[DFT-r2SCAN] NaLaTe2 (space group P-3m1): ΔH_f = -1.63 eV/atom
[DFT-r2SCAN] Fe₂NiPt₂ (space group No. 12): ΔH_f = -0.24 eV/atom
[DFT-PBE] EuIn₄ (space group No. 12): ΔH_f = -0.30 eV/atom
[r2SCAN+U] kieserite-type MnSeO₄·H₂O: ΔH_f = -1.25 eV/atom
[r2SCAN+rVV10] LuSbTe (space group No. 129): ΔH_f = -1.13 eV/atom
[r2SCAN+rVV10] Co2O3 (space group R-3c): ΔH_f = -1.39 eV/atom
[r2SCAN+rVV10] Sc₂Cl₃ (space group No. 12): ΔH_f = -2.08 eV/atom
[r2SCANh] hexagonal Li₂O₂: ΔH_f = -1.52 eV/atom [measured: formation enthalpy = -151.7 kcal/mol (298 K)]
[DFT-r2SCAN] Fe₄BeB (space group No. 125): ΔH_f = -0.18 eV/atom
[r2SCAN+rVV10] SnTe₂S₆ (space group No. 148): ΔH_f = -0.13 eV/atom
[DFT-HSE06] tetragonal LaOCl (space group No. 129): ΔH_f = -3.33 eV/atom [measured: formation enthalpy = -1018.8 kJ/mol, or -3.5197 eV/atom (tetragonal, 298 K)]
[DFT-PBE] HfTaO₃(BO₃) (space group No. 4): ΔH_f = -2.85 eV/atom
[HSEsol] CsGaGe2Te6 (space group P1): ΔH_f = -0.40 eV/atom
[DFT-r2SCAN] BaFe3GaS7 (space group P1): ΔH_f = -0.91 eV/atom
[DFT-r2SCAN] Zr₂O (space group No. 58): ΔH_f = -1.96 eV/atom
[DFT-PBE] Li₂SiO₃ (space group No. 15): ΔH_f = -2.35 eV/atom [measured: Li2SiO3 (Cmc21): formation enthalpy = -2.8493 eV/atom (single crystal, 298.15 K)]